Simulation summary

compound & system & theory & remark & mean d(C-Cu) of the bonds to the surface [angstrom] & mean d(O-Cu) of the bonds to the surface [angstrom] & mean Q$_{Bader}$ of a molecule's largest adsorbed fragment [e] & change in surface dipole moment per simulation cell from the uninhibited surface (positive when its positive end faces outward) [e Å] \\
\hline
pristine Cu(111) & inhibitor layer of trimethoxy(propyl)silane (bound by Si(nPr)(OMe)3 → SiC6H15O3* + ½ H2), 0.7 molecules per nm² in a 1.48 nm² surface cell & r2SCAN+rVV10 & this layer may not form & 2.03 & 2.19 & -0.37 & 0.89 \\